compound; space group; system; method; remark; result
RhAl; Pm-3m; Ni on Al's site at the antiphase boundary on (110), with a shift of 1/2[1-11], after sliding sideways from the ideal structure; r²SCAN; -; "magnetic moment of Ni at the site nearest the fault plane 0.95 Bohr magnetons; m_Ni away from the fault (bulk-like site) 0.81 Bohr magnetons"
zinc-blende InP; -; gallium substitutional on phosphorus (GaP), charge -1, spin 1/2, about C1 symmetry, nucleus: In with 1 Ga at 2.53 Å and 3 P at 2.57 to 2.61 Å, 2.53 Å from the atom with the most spin; HSE06; the isotropic part lacks core polarization; "A(¹¹⁵In) principal value (smallest in magnitude) 41.6 MHz; principal ¹¹⁵In hyperfine coupling constant of intermediate magnitude 48.4 MHz; ¹¹⁵In hyperfine A-tensor eigenvalue with the largest absolute value 85.7 MHz"
a-InZnO (In:Zn = 1:1); -; "O atom (bonded to 3 In and 1 Zn; 3.70 Å from the defect) at an O vacancy (charge +2; the missing O was bonded to 1 In and 2 Zn; nearest metals Zn at 2.1 Å, Zn at 2.1 Å, In at 2.5 Å, In at 3.4 Å and Zn at 3.5 Å)"; r²SCAN; "not checked against measurements; a learned potential made the glass; without the cell's charged background, about 0.2 eV higher per unit of positive charge; with the core hole its sign may differ"; "ΔEB(O 1s, initial state) with respect to the pristine-film O average 0.92 eV; initial-state contribution to the O 1s binding energy shift, referenced to the same atom with no defect present 0.58 eV"
dissociation of adsorbed SiH3CH3 into adsorbed CH3 and SiH3 on the Si-terminated (112) surface of tetragonal MoSi2 carrying 16.9 F atoms per nm²; -; supercell area of 1.24 nm²; harmonic transition-state theory on optB88-vdW//rev-vdW-DF2; "the same calculation in rev-vdW-DF2 missed its lab check on clean surfaces' barriers; the surface itself rearranges; the layer has a lower arrangement that the search missed; the layer rearranges into a higher form than its reference, and a lower one may exist; may include a further rebuilding of the surface"; "log10 kf(200 °C) in s⁻¹ -26.0; log10 kf(300 °C) in s⁻¹ -19.7; log10 kf(400 °C) in s⁻¹ -15.2"
Ge(111) with 1 ML on-top Cl (one per top Ge) and 1.6 O/nm² adsorbed; -; 1.25 nm² supercell; rev-vdW-DF2//r²SCAN+rVV10; "a rebuilt layer, which a real surface needn't reach; r2SCAN+rVV10 missed its lab check on level shifts"; modification-induced vacuum level shift, measured against the potential deep inside the slab 0.09 eV
amorphous Si3N4 with 4.3 NH2 and 4.3 NH per nm²; -; "etch step (*N)SiF3 + HF(g) + H2O(g) → *NH + H2O(g) + SiF4(g) (HF breaking the last Si-N back bond, with H2O as the proton's relay; once the site has reacted with 2 HF; the site also has a dative bond to *NH2), at the Si that starts bonded to F at 1.61, F at 1.61, F at 1.63, N at 1.72 and N at 2.15 Å, whose 1.72 Å bond breaks, 1.16 nm² cell"; r²SCAN+rVV10; "not checked against measurements; one patch of a glass that a learned potential made; one site of one small amorphous model; the surface is metastable, as it has a lower form"; co-adsorption energy of the two reactant molecules (negative if bound) -1.36 eV
parallel MgI2 homobilayer with the stacking sequence AbC BcA; -; stacking sequence read from the bottom up, capital letters denote anions; HSE06-D3(BJ) on r²SCAN+rVV10 geometries; "not checked against measurements; sensitive to the layer spacing, which this method didn't relax"; interlayer sliding energy measured from the AbC AbC registry 3.71 meV per unit cell
a-InZnO (In:Zn = 2:1); -; "In atom (neighbours O at 2.08, 2.12, 2.15 and 2.15 Å; H at 1.85 Å; nearest metal Zn at 3.13 Å; 1.85 Å from the defect) at an O vacancy holding two H (charge 0; as two H on metals; the missing O was bonded to 2 In and 2 Zn; nearest metals Zn at 2.1 Å, In at 2.3 Å, In at 2.5 Å, In at 3.0 Å and Zn at 3.3 Å)"; LAK on r²SCAN geometries; "such values missed their lab check, which had only other elements; a learned potential made the glass; includes a lasting rearrangement of the glass"; "¹¹⁵In quadrupolar coupling constant C_Q 241 MHz; quadrupolar asymmetry 0.34"
adlayer of CH3C on the Al termination of NiAl(100); -; supercell area of 1.0 nm²; rev-vdW-DF2; the surface itself rearranges; "work function Φ at 9.0 nm⁻² 3.96 eV; average Bader charge per adsorbate at a coverage of 9.0 nm⁻² -2.01 e"
stibnite Sb2S3; Pnma, orthorhombic; tin substitutional on sulfur (SnS), Wyckoff position 4c, coordinated by 3 Sb at an average distance of 2.75 Å; DD-RSH-CAM; -; "nearest-neighbor Sn-S distance (charge state 0) 2.59 angstrom; displacement of Sn from the lattice site in charge state 0 0.74 angstrom; nearest-neighbor Sn-Sb distance (charge state -2) 2.84 angstrom; displacement of Sn from the lattice site in charge state -2 0.27 angstrom"
amorphous HfO2 on monolayer WS2; -; "S atom (bonded to 3 W at 2.37 to 2.38 Å; 3.2 Å from the defect's centre; 1.4 Å into the monolayer WS2 from the other interface) at an S vacancy (charge -1; spin moment 1 μB; 1.5 Å into the monolayer WS2 from the interface) in a stack"; HSE06 on HSE06+D3(BJ) geometries; one small model of the interface; ground-state intrinsic atomic orbital (IAO) charge on the sulfur atom -0.20 e
a Ge dangling bond (backed by three Si) with added F near the interface of SiO2 on relaxed Si0.75Ge0.25(001); -; 0.6 Å into the Si0.75Ge0.25 from interface 2; HSE06; one site in one model; "net magnetic moment (spin only) in charge state 0 0.00 Bohr magnetons; closest-neighbor bond length of the F atom, to Ge, charge state 0 1.751 angstrom; q_IAO(F), charge state 0 -0.53 e"
cubic TiSrO3; Pm-3m, cubic; gold substitutional on titanium (AuTi); HSE06; a further charge may be stable; "highest stable charge state 1 e; minimum stable charge state -3 e"
amorphous In-Ga oxide (In:Ga = 1:2); -; "In atom (with a share of the trapped electrons; neighbours O at 2.06, 2.28, 2.43 and 2.48 Å; nearest metal Ga at 2.70 Å; 1.53 Å from the defect) at an O vacancy (charge 0; the missing O was bonded to 1 In and 2 Ga; nearest metals Ga at 1.5 Å, In at 1.5 Å, Ga at 2.5 Å, Ga at 3.3 Å and In at 3.4 Å)"; r²SCAN ΔSCF; "not checked against measurements; a learned potential made the glass"; EB(In 3d) − ⟨EB(In 3d, defect-free film)⟩ -0.14 eV
amorphous Ga-Zn oxide (Ga:Zn = 1:1); -; "Zn atom (bonded to 4 O; 3.97 Å from the defect) at interstitial H (charge +1; as a hydroxyl; nearest metals Ga at 2.4 Å, Zn at 2.6 Å, Ga at 3.2 Å, Zn at 3.4 Å and Zn at 3.6 Å)"; HSE06 on r²SCAN geometries; "such values missed their lab check; a learned potential made the glass; includes a lasting rearrangement of the glass"; ⁶⁷Zn quadrupolar coupling constant C_Q 21.4 MHz
a-InGaZnO (In:Ga:Zn = 1:3:6); -; "In atom (bonded to 5 O and 1 H; to 6 O without the defect; 1.94 Å from the defect) at an O vacancy holding one H (charge -1; as H on metal; the missing O was bonded to 1 In, 1 Ga and 2 Zn; nearest metals Zn at 1.6 Å, Zn at 1.8 Å, Ga at 2.2 Å, In at 2.3 Å and Zn at 2.6 Å)"; LAK on r²SCAN geometries; "such values missed their lab check, which had only other elements; a learned potential made the glass; it may ionize in a larger cell; metals trap two of the electrons, and in HSE06 such forms are almost never as stable as charge +1"; ¹¹⁵In quadrupolar coupling constant C_Q 274 MHz
zinc-blende GaP; F-43m; Sb migration by the interstitial mechanism, path: the lowest for long-range travel, charge +1; GGA-PBEsol; "a rival form or path lies close; not checked against measurements"; "lowest principal component of the activation elastic dipole tensor, transition state minus the orientation average of the ground state (positive if the crystal expands) -9.4 eV; ΔP2 (ΔP1 ≤ ΔP2 ≤ ΔP3), principal values of the saddle-point elastic dipole minus the orientation-averaged ground-state dipole, positive = expansive -3.5 eV; max. principal value of the migration dipole tensor, transition state minus orientational average of the ground state (> 0 for expansion) 6.2 eV"
ZnMgSe2; P-4m2, tetragonal; antimony substitutional on selenium (SbSe), chemically ordered alloy, elemental reservoirs (Δμi = 0 for all species); HSE06; not checked against measurements; formation energy E_f of the defect with charge -1 for a Fermi level at the top of the valence band 4.83 eV
diffusion of the pair of substitutional S and a vacancy on Cu sites along the Σ5 (310)[001] symmetric tilt grain boundary in θ-CuAl2; -; -; GGA-PBEsol; "not checked against measurements; the defect's lowest form includes an antisite, and might come apart"; point-defect segregation energy from bulk CuAl2 (negative if exothermic) -0.89 eV
a-InGaZnO (In:Ga:Zn = 2:1:1); -; "O atom (bonded to 1 In, 1 Ga and 2 Zn; 3.30 Å from the defect) at interstitial H (charge +1; as a hydroxyl; nearest metals Ga at 2.3 Å, In at 2.6 Å, In at 2.8 Å, Ga at 3.1 Å and In at 3.2 Å)"; r²SCAN; "such values missed their lab check; a learned potential made the glass; includes a lasting rearrangement of the glass; the sign means little, as η is near 1"; "oxygen-17 quadrupolar coupling C_Q -4.17 MHz; quadrupolar asymmetry 0.95"
intermediate of the gas-phase silylation Ir(acac)(cod) + SiH2Cl2 → Ir(SiHCl2)(cod) + Hacac; -; "singlet, whose only reacting bonds are the old Ir-O and the new Ir-Si; Hacac: acetylacetone (enol), acac: acetylacetonate, cod: 1,5-cyclooctadiene"; ωB97X-D3(BJ); -; "Ir–O separation for the bond that undergoes scission in the reaction 2.07 angstrom; iridium-oxygen bond order from Mayer analysis for the bond that the reaction breaks 0.79; H–Si separation for the bond that undergoes scission in the reaction 2.56 angstrom; hydrogen-silicon bond order from Mayer analysis for the bond that the reaction breaks 0.08; Ir-Si bond distance (bond that forms during the reaction) 2.31 angstrom; Ir–Si Mayer BO (bond made in the reaction) 0.88"
Ag(001)/P4mm-PbTiO3(001)/Ag(001) junction in short circuit; -; 16 cation planes thick, ending in TiO2 below and PbO above, fcc Ag strained to fit the film, abrupt single-domain model, polarized toward the top interface, at the interface that the polarization points toward; r²SCAN+rVV10; "not checked against measurements; the electrode is strained by up to 5.0%"; "distance between the film's outermost cation plane and the first electrode plane 2.68 angstrom; interface-plane rumpling on the electrode side 0.27 angstrom; electrode Bader charge (half nearest the interface) -1.06 e/nm²; average Bader charge of the film's outermost O atoms -1.18 e; maximum height of the film's O atoms above its outermost cation plane -0.38 angstrom"
β-Ga2O3; -; rhodium substitutional on gallium (RhGa), 6-coordinate Ga site, mean Ga–O bond length 2.00 Å, spin-only moments 1 μB (charge +1) and 0 μB (charge 0); r²SCAN; "the host also self-traps holes; such energies were too low in their lab check"; "vertical emission energy for recombination of a valence band hole with the defect in charge state 0 0.32 eV; E_abs for hole photoemission to the valence band from q = +1 (vertical) 1.67 eV"
the reaction BH3* → BH2* + H* on Mo(321) precovered with 3.0 (CH3)3CN per nm²; -; 1.67 nm² cell; optB88-vdW//rev-vdW-DF2; "the same calculation in rev-vdW-DF2 missed its lab check on clean surfaces' barriers; the layer has a lower arrangement that the search missed; counts from the reactant's rearranged layer; the search may have missed a lower arrangement of the layer; any barrier to entering the layer is left out"; transition-state energy referenced to the vapour-phase reactant -2.86 eV